DFT results

crystal	space group	system	method	remark	calculated electronic band gap [eV]
W2Mo4AlGa	P-1	P-1 order	PBEsol	-	0.00
BaSrMnZn2As2O2	I4mm	-	PBEsol	-	0.00
NiTaNb2W4	C2/m	on the lattice of TiTaNb2W4	AM05	-	0.00
LaCoSn6	P4/mmm	at 1 GPa	HSE06	-	0.00
LaYFe2CSi2	Cm	+2.4% uniaxial strain along [010], other dimensions held	HSE06	-	0.00
HgSbTe2	Amm2	-	HSE06	-	0.00
carbon disulfide (CS2)	Cmce	+4.5% biaxial strain in the (010) plane, other dimensions held	r2SCAN	-	3.74
InTlBr6	R-3	-	LDA	-	0.51
Sr2CuSb	Fm-3m	-	PBEsol	-	0.21
AcAgTeO6	P312	-	HSE06	doubtful: a missing or small moment may come from starting with too little spin, or none	0.00
AuAgO2	R-3m	on the lattice of ScAgO2	LDA	-	0.00
In2Ga3P2Sb3	R3m	-	HSE06	-	0.00